Computed values

vdW-DF3-opt2 run on (010) MoZrN₂ surface (Pnma), slab thickness = 7.6 Å finished: density of states within about 0.2 eV of the Fermi level = 0.444 states/eV per atom
r2SCAN+SOC run on NbW4Mo2 (Fmm2), (100) surface, 7.9 Å film finished: density of states within about 0.2 eV of the Fermi level = 0.789 states/eV per atom
r2SCAN meta-GGA run on (001) Sn₂Co₄YGe₄ surface (I-42m), slab thickness = 4.2 Å finished: density of states within about 0.2 eV of the Fermi level = 0.642 states/eV per atom
HSE06 hybrid DFT run on SnTe₅, (100)-oriented film, thickness ≈ 11 Å, Se substituted for the outermost Te finished: density of states within about 0.2 eV of the Fermi level = 0.420 states/eV per atom
OFR2 run on (110) ZnAgAuPt surface (P4mm), slab thickness = 8.1 Å (remark: doubtful) finished: density of states within about 0.2 eV of the Fermi level = 0.365 states/eV per atom
r2SCAN meta-GGA run on Rh₄MnTi₅ (P4/mmm) finished: density of states within about 0.2 eV of the Fermi level = 0.630 states/eV per atom
r2SCAN meta-GGA run on ZnAgSrSi₂ (I-4m2) finished: density of states within about 0.2 eV of the Fermi level = 0.219 states/eV per atom
BEEF-vdW run on Ni5Ge (Cmme), (110) surface, 8.1 Å film finished: density of states within about 0.2 eV of the Fermi level = 1.408 states/eV per atom, spin polarisation near the Fermi level = -48.65 %, largest spin moment on one atom = 0.418 μB
BLYP run on (110) AlNiRuNb surface (F-43m), slab thickness = 6.4 Å finished: density of states within about 0.2 eV of the Fermi level = 0.734 states/eV per atom
GGA-PBEsol run on (001) V₂TaGe₆ surface (C222), slab thickness = 19.8 Å finished: density of states within about 0.2 eV of the Fermi level = 0.611 states/eV per atom, spin polarisation near the Fermi level = -4.37 %, largest spin moment on one atom = 1.172 μB
SG4 run on Rh₂YB₂C, (100)-oriented film, ~8 Å thick finished: density of states within about 0.2 eV of the Fermi level = 0.355 states/eV per atom
r2SCAN+rVV10 run on V₂Nb₄C₃ (P31m) finished: density of states within about 0.2 eV of the Fermi level = 0.405 states/eV per atom
r2SCAN meta-GGA run on (11-20) RuTaGe surface (P-6m2), slab thickness = 6.4 Å finished: density of states within about 0.2 eV of the Fermi level = 0.834 states/eV per atom
DFT-LDA run on (10-10) Al₆FeSi₂ surface (P-62m), slab thickness = 5.8 Å finished: density of states within about 0.2 eV of the Fermi level = 0.500 states/eV per atom, spin polarisation near the Fermi level = -2.24 %, largest spin moment on one atom = 0.129 μB
GGA-PBEsol run on LaAu2In (P63/mmc) finished: density of states within about 0.2 eV of the Fermi level = 0.601 states/eV per atom, shear modulus (Hill average) = 30.69 GPa, Young's modulus (Hill average) = 82.93 GPa, elastic constant C11 = 135.3 GPa, elastic constant C12 = 78.73 GPa, elastic constant C13 = 66.49 GPa
HSE06 hybrid DFT run on ordered Ba₀.₅Ca₀.₅Au (Fm-3m) finished: density of states within about 0.2 eV of the Fermi level = 0.522 states/eV per atom, mean Fermi velocity = 6.801 10⁵ m/s
r2SCAN+D3(BJ)-ATM run on (010) SnCuNb surface (Pnma), slab thickness = 3.9 Å finished: density of states within about 0.2 eV of the Fermi level = 0.630 states/eV per atom
PBEsol+SOC run on (110) BiInCuCo surface (Pmc2₁), slab thickness = 6.4 Å finished: density of states within about 0.2 eV of the Fermi level = 0.841 states/eV per atom, largest spin moment on one atom = 1.143 μB, largest orbital moment on one atom, in size = 0.118 μB
HSE06 hybrid DFT run on (101) Ga₂Zr₂Hf surface (P4/mbm), slab thickness = 11.5 Å finished: density of states within about 0.2 eV of the Fermi level = 0.687 states/eV per atom
rVV10 run on (101) Sn₂Ta surface (I4/mcm), slab thickness = 4.3 Å (remark: doubtful: the cells may differ in a second way, such as a distortion that only some of them made, so their differences needn't come from the stated change) finished: density of states within about 0.2 eV of the Fermi level = 0.780 states/eV per atom
HSE06 hybrid DFT run on (10-10) Al₃NiCa₃Si₂ surface (P-62m), slab thickness = 17.7 Å finished: density of states within about 0.2 eV of the Fermi level = 0.439 states/eV per atom
r2SCAN meta-GGA run on (001) Au₂Pd₆Pt surface (C2/m), slab thickness = 15.8 Å finished: density of states within about 0.2 eV of the Fermi level = 1.572 states/eV per atom
r2SCAN meta-GGA run on (100) CuRh₂Mo surface (I4/mmm), slab thickness = 7.7 Å finished: density of states within about 0.2 eV of the Fermi level = 1.071 states/eV per atom
r2SCAN+rVV10 run on Pt7Ni2 (P-31m) finished: density of states within about 0.2 eV of the Fermi level = 0.873 states/eV per atom, spin polarisation near the Fermi level = -24.19 %, largest spin moment on one atom = 1.224 μB
MGGAC run on Co₄SrGe₆, (001)-oriented film, about 8 Å thick, orientation given in the ordered crystal's axes, with lead in place of the outermost germanium finished: density of states within about 0.2 eV of the Fermi level = 0.458 states/eV per atom
r2SCAN meta-GGA run on (10-10) Pd₆Ca₂Ge₃ surface (P-62m), slab thickness = 6.3 Å finished: density of states within about 0.2 eV of the Fermi level = 0.444 states/eV per atom
GGA-PBEsol run on RuPdGa2 (P4/mmm), (110) surface, 10.8 Å film (remark: doubtful) finished: density of states within about 0.2 eV of the Fermi level = 0.466 states/eV per atom
GGA-PBEsol run on (110) BiScSe surface (P4/nmm), slab thickness = 10.8 Å finished: density of states within about 0.2 eV of the Fermi level = 0.446 states/eV per atom
r2SCAN-L run on (001) Zn₂IrMg₂ surface (C2/c), slab thickness = 9.9 Å finished: density of states within about 0.2 eV of the Fermi level = 0.341 states/eV per atom
SOGGA run on (110) TaCs₂Br₆ surface (Fm-3m), slab thickness = 7.5 Å finished: density of states within about 0.2 eV of the Fermi level = 1.289 states/eV per atom
MS1 run on (11-20) NbHfCN surface (P3m1), slab thickness = 7.8 Å finished: density of states within about 0.2 eV of the Fermi level = 0.485 states/eV per atom
r2SCAN meta-GGA run on RhPdO2 (R-3m), (10-10) surface, 5.2 Å film finished: density of states within about 0.2 eV of the Fermi level = 0.537 states/eV per atom